DFT results

Q: What does DFT (r2SCAN) give for ScMg2Pd2 (C2/m)?
A: The minimum magnesium–palladium bond distance d_min is 2.71 Å and the minimum scandium–palladium bond distance d_min is 2.78 Å.